DFT results

At the rev-vdW-DF2 level, the band of the rock of SiH3 bonded to Si (mixed with the antisymmetric Si-C stretch of C bonded to four Si; rock of SiH2 bonded to C and Si; the higher in wavenumber of 2 such; one mode per cell) at the reacting site after the step Si2H6(g) → Si2H5* + H* (at the two atoms of one dimer (bare Si and bare C)) on clean Si(001)-2×1 (2.4 nm² cell) (remark: the product may have lower forms; less sure, as it couples to atoms that were held) shows a harmonic frequency of 509 1/cm.
According to r²SCAN+rVV10, the band of the umbrella of CH3 bonded to Si (2 modes per cell) at the reacting site after the step O-H* + SiMe3Cl → O-SiMe2Cl* + CH4 on α-cristobalite SiO2(101) with 4.9 single silanols per nm² (1.6 nm² cell) (remark: such values missed their lab check in r2SCAN+rVV10; the product may have lower forms) has a harmonic vibrational frequency (intensity-weighted average) of 1279 1/cm and a harmonic frequency of the deuterated isotopologue (D replacing H) of 1019 1/cm.